Simulation summary

Zr(OH)5(H2O)⁻ (aq), singlet with a distorted octahedral ligand arrangement | ωB97M-V/SMD//B3LYP-D4 with no outer waters | WBI_min(Zr–OH): 0.64 | WBI_max(Zr–OH): 0.76 | Wiberg index of the zirconium–water bond: 0.23